RuNi2Y3 in P4/mmm by r2SCAN => density of states at the Fermi energy 0.51 per eV per atom
Zn4SrSi3 in P4/mmm by r2SCAN => occupation n_3d per Zn atom 10, band center ε_3d − EF of occupied Zn states -7.87 eV, occupation n_3p per Si atom 3.9, band center ε_3p − EF of occupied Si states -3.39 eV
Ag3CsSeS in P3m1 by HSE06 => calculated energy band gap 2.74 eV
Sr3As2 in Pnma by HSE06 => calculated smallest direct gap 1.42 eV, calculated SOC-corrected band gap 1.38 eV
Ca2GeSi2 in C2/m by r2SCAN => mean imaginary dielectric constant ε₂ due to interband transitions at wavelengths of 800 to 2500 nm 21
Ga8NiY2 in P4/mmm by r2SCAN => width of the hyperbolic frequency range 0.00 eV, mean imaginary dielectric constant ε₂ due to interband transitions at wavelengths of 800 to 2500 nm 44
GaZnSc2 in P4/mmm by r2SCAN => G 51.0 GPa, Young modulus 127 GPa, Poisson's coefficient ν 0.25, mass density 5.05 g/cm³, K 84.2 GPa, universal elastic anisotropy (AU) 1.8
Cs3As in P63cm by r²SCAN+rVV10 => G 5.6 GPa, Young modulus 14.3 GPa, Poisson's coefficient ν 0.29, mass density 4.33 g/cm³, K 11.3 GPa, universal elastic anisotropy (AU) 0.83